- gaseous ethylbenzene (PhEt), C atom (bonded to 3 C), isolated molecule: r2SCAN on r2SCAN+rVV10 geometries Bader charge of C (ground state) -0.01 e, Bader charge of C (with the core hole, counting its charge) -1.22 e
- gas-phase reaction AlCl2(OiPr) → AlHCl2 + Me2CO: CCSD(T)//PBE0-D3(BJ) (remark: not checked against measurements; the saddle lies below the separated products) activation enthalpy at 298 K (one step) 127.5 kJ/mol
- ZnSe in F-43m, slip by 1/6[11-2] on (111), in the glide set, under 3% tensile strain along the plane's normal, counting the work against that constant stress: r2SCAN meta-GGA (remark: not checked against measurements) unstable stacking fault energy (relaxed only along the normal) 626 mJ/m², fraction of the slip at the energy's maximum (relaxed only along the normal) 0.5, greatest restoring stress (relaxed only along the normal) 9.08 GPa, fault energy after the whole slip (relaxed only along the normal) 12.2 mJ/m²
- CoH* -> Co* + H* on Co/Si-terminated CoSi (100): rev-vdW-DF2 (remark: this method puts whole depositions too far uphill) reaction energy (each species adsorbed separately) 0.42 eV
- bare W(110) versus amorphous SiO2 with 4.1 OH per nm², initial uptake of HfCl4 after the inhibitor butanoic acid (100 Pa; a full layer wherever it stays), precursor at 10 Pa: transition-state theory on r2SCAN+rVV10 (no better than guessing on published processes) (remark: this method missed its lab check on sticking probabilities; first steps on ideal surfaces, not a film's selectivity; one patch of a glass that a learned potential made; the limits are for a further step that takes 1 s or no time; the slab has a lower form; this approach missed its lab check on selectivity; uptake on SiO2 is rough; uptake on W(110) is rough) lower limit of log10 of the uptake rate on W(110) over that on SiO2 (150 °C) -5.7, lower limit of log10 of the uptake rate on W(110) over that on SiO2 (250 °C) -8.0, lower limit of log10 of the uptake rate on W(110) over that on SiO2 (350 °C) -5.2, upper limit of log10 of the uptake rate on W(110) over that on SiO2 (150 °C) 0.0, upper limit of log10 of the uptake rate on W(110) over that on SiO2 (250 °C) 7.9, upper limit of log10 of the uptake rate on W(110) over that on SiO2 (350 °C) 7.1
- isolated neutral Zr–Tc diatomic system, head-on approach along the lowest potential curve found, at the stated c.m. energy: scalar-relativistic PBE0 (remark: not checked against measurements) distance of closest approach (at 1 eV) 1.609 Å, distance of closest approach (at 3 eV) 1.564 Å, distance of closest approach (at 10 eV) 1.467 Å, distance of closest approach (at 30 eV) 1.320 Å, distance of closest approach (at 100 eV) 1.109 Å, distance of closest approach (at 300 eV) 0.901 Å
- bare Ir(111) slab, surface Ir atom (bonded to 9 Ir, and to C and Al of the adsorbate; 0.2 Å above the adsorbate-free surface's top heavy atom) beside intact adsorbed AlMeCl2, surface coverage 0.98 nm⁻²: r2SCAN ΔSCF on r2SCAN+rVV10 geometries (remark: its lab check passed, but had no case like this) core-level Ir 4f7/2 binding energy (from the Fermi level, calibrated to one measured line) 60.56 eV, core-level Ir 4f7/2 binding-energy shift (relative to the substrate's own line) -0.25 eV, initial-state part of the Ir 4f7/2 shift (relative to the substrate's own line) -0.44 eV, final-state (screening) part of the Ir 4f7/2 shift (relative to the substrate's own line) 0.19 eV
- NiAl (nickel monoaluminide) in Pm-3m, #221, APB on (110), biaxial strain ε∥ = +2% (tensile), shift vector 1/2[1-11], after in-plane sliding from the ideal registry: PBEsol on r2SCAN geometries (remark: the same calculation in r2SCAN missed its lab check) fault energy 505 mJ/m²
- excess Sc atom in non-crystalline Al2O3, averaged over cells with only the lowest-energy site of each counted: r2SCAN+rVV10 on r2SCAN geometries (remark: not checked against measurements; a learned potential made the glass; charge or spin leaves the guest in some cells; an electronic state is unsure) transition level above valence band (+2/+1) 3.26 eV
- amorphous SiO2 with 4.1 OH per nm², band of the torsion of OH bonded to Si (mixed with the motion of the slab's own bonds; one mode per cell) at the reacting site after the step O-H* + SiMe3Cl → O-SiMe3* + HCl, 1.5 nm² cell: rev-vdW-DF2 (remark: not checked against measurements; one small patch, and a learned potential made the glass; the product may have lower forms; less sure, as it couples to atoms that were held) infrared intensity (per cell, field normal to the surface) 5.7 km/mol
- zinc-blende SiGe in F-43m, #216, H_i–O_i complex, an ordered alloy, charge 0, spin 1/2, about Cs symmetry, nucleus: Ge with 4 Si at 2.40 Å, 3.85 Å from the atom with the most spin: HSE06 hybrid DFT (remark: this charge is never the stable one; the isotropic part lacks core polarization) principal ⁷³Ge hyperfine value (smallest in size) -18.6 MHz, principal ⁷³Ge hyperfine value (middle in size) -19.3 MHz, principal ⁷³Ge hyperfine value (largest in size) -26.5 MHz
- amorphous In-Zn-O with In:Zn = 5:1, O atom (bonded to 3 In; 2.75 Å from the defect) at interstitial H (charge +1; as a hydroxyl; nearest metals In at 2.4 Å, In at 2.5 Å, In at 2.6 Å, In at 2.8 Å and In at 3.3 Å): LAK on r2SCAN geometries (remark: such values missed their lab check; a learned potential made the glass) quadrupole coupling C_Q of ¹⁷O 4.92 MHz
- CH3NCH(O)O/Cu(111): r2SCAN+rVV10//rev-vdW-DF2 (remark: the same calculation in rev-vdW-DF2 missed its lab check; some starts fell apart, so it may be short-lived) formation energy (against CH4(g), NH3(g), H2O(g) and H2(g)) 3.96 eV
- sapphire (aluminum oxide), Br_O, net magnetization 1 μB (q = +4), 2 μB (q = +3), metastable geometry for q = +3: HISS (remark: it has rearranged away from the named sites; one charge is never the lowest (negative U); the spin is unsure; an unsure charge correction; such values missed their lab check) emission width at 0 K (electron capture at charge +4) 0.81 eV
- ZnTe (zinc telluride) in F-43m, #216, intrinsic stacking fault (ISF) on (111), εxx = εyy = −2% with x and y in the plane, one per 50 Å in a periodic cell: TASK on r2SCAN geometries (remark: not checked against measurements) calculated band gap without the fault 2.694 eV
- surface step AlCl* + H* → Al* + HCl* on the Al/Ir-terminated IrAl(110) surface: rev-vdW-DF2 (remark: this method missed its lab check; the top lies below the separated reactants or products) activation barrier from the separately adsorbed reactants 2.38 eV
- ligand redistribution TiI4(g) + TiCl4(g) → TiClI3(g) + TiCl3I(g): ωB97X-D3(BJ) Ti-I distance (reacting bond in the first reactant) 2.49 Å, Ti-I Mayer bond order (reacting bond in the first reactant) 1.33, Hirshfeld charge on the Ti in the first reactant 0.17 e, Ti-Cl distance (reacting bond in the second reactant) 2.16 Å, Ti-Cl Mayer bond order (reacting bond in the second reactant) 1.20, Hirshfeld charge on the Ti in the second reactant 0.42 e
- amorphous InGaZnO4, O atom (bonded to 2 Ga and 1 Zn; to 2 Ga and 2 Zn without the defect; 2.68 Å from the defect) at an O vacancy (charge +2; the missing O was bonded to 1 In and 2 Ga; nearest metals Ga at 1.9 Å, Ga at 2.2 Å, In at 2.3 Å, Zn at 2.8 Å and Zn at 2.9 Å): LAK on r2SCAN geometries (remark: such values missed their lab check; a learned potential made the glass) quadrupole coupling C_Q of ¹⁷O 5.12 MHz
- CCH2CH2CH(O)CHC* → CCHCH2CH(O)CHC* + H* on W(110): harmonic transition-state theory on optB88-vdW//rev-vdW-DF2 (remark: the same calculation in rev-vdW-DF2 missed its lab check on barriers) log10 of the forward rate constant in s⁻¹ (200 °C) 9.7, log10 of the forward rate constant in s⁻¹ (300 °C) 10.3, log10 of the forward rate constant in s⁻¹ (400 °C) 10.8, log10 of the backward rate constant in s⁻¹ (300 °C, per site at unit coverages) 7.1
- V2N in P-31m, dissolved W, rich limits set by the pure elements or spontaneous vacancies, ignoring other compounds: RPBE on r2SCAN geometries (remark: not checked against measurements; this route is in doubt) equilibrium activation energy of diffusion as an interstitial, from its most stable site (V-rich) 6.82 eV, equilibrium activation energy of diffusion as an interstitial, from its most stable site (N-rich) 8.10 eV
- interstitial C atom close to the interface between SiO2 and 4H-SiC(1-100), 5.7 Å from interface 1 in the amorphous SiO2 layer, with 1 O and 1 Si nearest neighbors at charge +2 versus 1 O and 2 Si at charge -2: r2SCAN meta-GGA (remark: one site in one model; one charge is only metastable; includes a wider rearrangement of the stack; the same calculation in HSE06 missed its lab check) transition level above valence band of 4H-SiC (+2/+1) -0.11 eV, transition level above valence band of 4H-SiC (+2/0) -0.01 eV, transition level above valence band of 4H-SiC (0/-1) 2.92 eV
- gas-phase ion-pair formation e⁻ + CuCl(vtms) → Cu(vtms)⁺ (rearranged) + Cl⁻ + e⁻, vtms: vinyltrimethylsilane: B2GP-PLYP-D3(BJ)//ωB97X-D3(BJ) (remark: not checked against measurements) thermochemical threshold energy at 0 K 7.08 eV
- decomposition of chemisorbed or physisorbed CH3CHCH to surface-bound CH3CCH and H on Ni/Si-terminated NiSi(111): rev-vdW-DF2 C-H distance in the transition state (breaking bond) 1.82 Å, magnitude of the transition state's imaginary frequency (rigid slab) 597 cm-1, net Bader charge on the adsorbate in the transition state -1.89 e, zero-point correction to the forward barrier -0.16 eV
- SiClF/NbSi2(10-12) (Si-terminated): rev-vdW-DF2 (remark: this method missed its lab check) formation energy (against HF(g), SiH4(g), HCl(g) and H2(g)) -2.55 eV